[r2SCAN meta-GGA] copper [Fm-3m, no. 225], pair of substitutional Al and Mn atoms on the Cu sublattice, 108-site supercell, pair separation 3.56 Å, lattice-site separation 3.57 Å, 4 common host neighbors: Al site moment, m(Al) = 0.00 μ_B, Mn site moment, m(Mn) = 3.93 μ_B
[LAK on r2SCAN geometries] amorphous InGaZnO4 of low density (4.75 g/cm³), O atom (bonded to 1 In, 1 Ga and 1 Zn at 1.86 to 2.09 Å), defect-free, quenched sample 5 (remark: such values missed their lab check; a learned potential made the glass): ¹⁷O quadrupolar coupling constant C_Q = 5.01 MHz
[r2SCAN+rVV10] a free-standing (100) film of 6 cation layers cut from non-polar orthorhombic (Pbcn) HfO2, indexed on a 4.9 × 5.7 × 5.2 Å cell, with 1 H2O taken up on each face per 30 Å² cell (remark: not checked against measurements): ⟨d_bond⟩ in cation layer 1 from the surface (both faces averaged) = 2.044 Å, ⟨d_bond⟩ in cation layer 2 from the surface (both faces averaged) = 2.079 Å, ⟨d_bond⟩ in cation layer 3 from the surface (both faces averaged) = 2.080 Å
[r2SCAN meta-GGA] amorphous InGaZnO_x (In/Ga/Zn molar ratio 1/3/6), In atom (bonded to 4 O and 1 H; to 5 O without the defect; 1.83 Å from the defect) at an O vacancy holding two H (charge 0; as two H on metals; the missing O was bonded to 1 In, 1 Ga and 1 Zn; nearest metals Ga at 2.2 Å, Zn at 2.2 Å, In at 2.3 Å, Zn at 3.3 Å and Zn at 3.5 Å) (remark: not checked against measurements; a learned potential made the glass; with the core hole its sign may differ): In 1s XPS binding energy shift (initial-state approximation) referenced to the mean of all In sites in the defect-free film = -0.01 eV, initial-state indium 1s core-electron binding energy minus that of the same atom without the defect = 0.08 eV
[one-shot HSE06 on r2SCAN+rVV10 orbitals and geometries] a free-standing (001) film of 6 cation layers cut from polar orthorhombic (Pca21) Hf0.5Zr0.5O2, polar axis c, Hf and Zr in alternate planes, with 4 H2O taken up on each face and 1 × (H⁺ taken off on the positive face and H⁺ added on the negative face) per 26 Å² cell (remark: not checked against measurements): γ_surf (mean of both faces, relative to the crystal and free H2O at 0 K) = -0.72 J/m^2, energy with respect to the bulk monoclinic (P21/c) phase and isolated H2O at 0 K = -130.7 meV per cation, energy of the uncleaved crystal above the bulk monoclinic phase (space group P21/c) = 66.7 meV per cation
[B2GP-PLYP-D3(BJ)//ωB97X-D3(BJ)] the gas-phase dissociative electron attachment e⁻ + SeMe → Se + CH3⁻ (remark: not checked against measurements): 0 K thermochemical limit for the reaction = 2.65 eV
[RPBE] interstitial C at the asymmetric 48.9° grain boundary (1 -4 0)/(-10 -2 7) (Σ51) in bcc Mo, site ranked 77 of 123 from the most stable by a learned potential, 0.81 solute atoms per nm² (remark: not checked against measurements): impurity segregation energy from the most stable site in the molybdenum bulk (negative if the impurity is bound) = -0.70 eV
[DD-PBE0 on r2SCAN+rVV10 geometries] r-TiO2 (rutile phase), (110) film strained 50% of the way to the lattice of WO2, space group Imma (remark: not checked against measurements): computed VBM–CBM gap = 3.21 eV